DFT results

Within DFT-PBEsol, niobium substituting for tungsten in ordered W0.25Mo0.75N (#164) (1 in 4) is found to have an electronic density of states near the Fermi level (within about 0.4 eV) of 0.402 states/eV per atom.
Within r2SCANh, phosphorus substituting for selenium (site 2 of 2) in ordered SnS1.5Se0.5 (#156) (16.7% P) (remark: doubtful) is found to have a calculated widest DOS gap near the Fermi level EF of 0.857 eV, a total spin moment per cell of 0.000 μ_B and a largest single-site spin moment (m_max) of 0.000 μ_B.